TiGe2O6 (space group C222)
functional: DFT (PBE)
remark: doubtful: the cell and its end members may not have kept one structure
mixing energy relative to TiO2 and GeO2 in the P6222 structure: -19.96 meV atom⁻¹